DFT results

RuO(OH) + H → RuO + H₂O reaction with all species adsorbed on Ru(101̄1); rev-vdW-DF2 (remark: the saddle is only one stage's, and another may be higher; DFT didn't follow the whole path); breaking Ru-O bond distance at the TS: 2.02 angstrom; dTS(O-H), forming bond: 1.38 angstrom; magnitude of the TS imaginary frequency with the slab atoms held fixed: 1166 cm⁻¹; transition-state net Bader charge of the adsorbate: -0.65 e; ΔZPE‡ (forward): -0.09 eV